Calculated properties

* orthorhombic InBNAs [Amm2]: rev-vdW-DF2 calculated smallest direct gap 0.746 eV
* Ga5PSb4 [Cm]: r2SCAN calculated smallest direct gap 0.442 eV
* tetragonal K2BeGeTe4 [I-4], +3% biaxial (001) strain at constant perpendicular cell length: SOGGA11 calculated smallest direct gap 1.731 eV
* orthorhombic AgAlSTe [I212121]: GW (G0W0@PBEsol) calculated smallest direct gap 1.996 eV